1. alpha-AgGaO2 (R-3m), +1.5% shear strain between [11-20] and [0001]: DD-PBE0 calculated minimum direct energy gap 3.524 eV [observed: unstrained AgGaO2 (β, cristobalite structure, Pna21): band gap = 2.18 eV]
2. RbNa2NbO4 (I-42m): HSE calculated minimum direct energy gap 5.884 eV
3. ordered Mg$_{0.75}$Zn$_{0.25}$S$_{0.5}$Te$_{0.5}$ (Pmm2, #25): GW (G₀W₀@r2SCAN) calculated minimum direct energy gap 3.294 eV
4. Ga$_{3}$GeCN$_{3}$ (Pm, #6), at 3 GPa: HSE calculated minimum direct energy gap 3.351 eV